Calculated properties

aluminum nitride AlN, pair made of a B substitutional on Al and an O substitutional on N, charge 0, Cs symmetry, atom: the defect's B, with 3 N as neighbours
functional: r2SCAN
largest principal self-force constant with all other atoms frozen: 19.9 eV/Å²
on-site IFC (intermediate axis, other atoms fixed): 19.7 eV/Å²
minimum principal value of the onsite force-constant tensor Φii (all other atoms clamped): 13.4 eV/Å²